With r2SCAN, we obtain for olivine-type GeNaO<sub>4</sub>Y an O 2p orbital occupancy per atom of 5.0 and a mean energy of the filled oxygen 2p states measured from the valence band edge of -1.61 eV.

Calculations on orthorhombic IrNiRuTi in Pmmm, orthorhombic with r2SCAN yield an Ir 5d orbital occupancy per atom of 7.9 and a normalized first moment of the occupied Ir 5d projected density of states about E<sub>F</sub> of -3.38 eV.

With r2SCAN, we obtain for orthorhombic Ag<sub>5</sub>BaIn<sub>2</sub> in Immm, orthorhombic an In 5p orbital occupancy per atom of 2.6 and a normalized first moment of the occupied In 5p projected density of states about E<sub>F</sub> of -2.23 eV.

Calculations on TaMnFe4 in F-43m with r2SCAN yield a Ta 5d orbital occupancy per atom of 4.1, a normalized first moment of the occupied Ta 5d projected density of states about E<sub>F</sub> of -2.60 eV, a Mn 3d orbital occupancy per atom of 5.6, a normalized first moment of the occupied Mn 3d projected density of states about E<sub>F</sub> of -2.39 eV, a Fe 3d orbital occupancy per atom of 6.8 and a normalized first moment of the occupied Fe 3d projected density of states about E<sub>F</sub> of -2.51 eV.